Mg3H4O5 (P-3m1, no. 164), uniaxially strained by +1% along [1-100] by r²SCAN+rVV10 -> reciprocal of the direction-averaged inverse hole effective mass 1.378 m_0
Zr2HfSiO8 (Pm, no. 6) by DFT (PBE) -> reciprocal of the direction-averaged inverse hole effective mass 2.106 m_0
H2ZnSO5 (P-1, no. 2) by DFT (PBEsol) -> reciprocal of the direction-averaged inverse hole effective mass 1.948 m_0
YSc2Al2N5 (R3m) by DFT (PBE) -> reciprocal of the direction-averaged inverse hole effective mass 0.433 m_0